First-principles data

compound, system, functional, remark, result
an O vacancy with added 2 F near the interface of monoclinic HfO2(001) on amorphous SiO2, 0.5 Å into the monoclinic HfO2 from interface 2, r2SCAN meta-GGA, one site in one model; includes a wider rearrangement of the stack; not checked against measurements, "passivation reaction energy (negative if exothermic) exchanging atoms with F2 molecules (Fermi level at mid-gap of monoclinic HfO2) -10.76 eV; passivation reaction energy (negative if exothermic) from 2 HF, releasing H2 (Fermi level at mid-gap of monoclinic HfO2) -5.12 eV"
an As vacancy with added F near the interface of Al2O3 on Ga-terminated GaAs(001), "1.7 Å into the GaAs from interface 1, the upper cation-terminated (001) face of GaAs against Al2O3", r2SCAN meta-GGA, one site in one model; the defect moves or rebonds away from this site; includes a wider rearrangement of the stack; a lower state of another sort isn't counted; its depth differs with its charge; not checked against measurements, "passivation reaction energy relative to F2 molecules, with the Fermi level at GaAs midgap (negative if exothermic) -4.39 eV; HF-based passivation reaction energy with 1/2 H2 by-product (negative if exothermic), Fermi energy at mid-gap of GaAs -1.57 eV"